At the r2SCAN + Kubo-Greenwood on PBEsol geometries level, random substitution of aluminum by phosphorus in ruthenium aluminide (Pm-3m) (mean over directions with stationary atoms, defect-to-lattice-site ratio 6.1:100, or 12% of the aluminum positions) shows a residual resistivity of 10.2 μΩ cm and a residual resistivity per defect concentration of 1.7 μΩ cm per % of sites.